Calculated properties

| Crystal | System | Theory | Remark | Result |
|---|---|---|---|---|
| CH3NHCH(a) → CH3NHC(a) + H(a) on the Mo(110) facet | - | r2SCAN+rVV10//rev-vdW-DF2 | the same calculation in rev-vdW-DF2 missed its lab check | activation barrier from the adsorbed reactant 0.35 eV |
| reaction Ru(Me-amd)2(CO)2* → Ru(CH3NC(CH3)NCH2)(Me-amd)(CO)2* + H* on Ru(10-11) | Me-amd: N,N'-dimethylacetamidinate | RPBE//rev-vdW-DF2 | - | activation barrier from the adsorbed reactant 0.69 eV; energy of the transition state relative to the gas-phase reactant -0.61 eV |